DFT results

compound, space group, system, theory, result
Sn3Cd2O8, C2/m, "Sn_Cd⁰ defect, simulation box of 26 atoms", DFT-PBE, mean outward shift of the defect site's first shell of neighbours 0.056 Å; largest shift of a host atom 0.129 Å
Ac2O2BrCl, P4mm, -, DFT (LDA), calculated widest gap near the Fermi level 4.170 eV; calculated gap between filled and empty levels 4.170 eV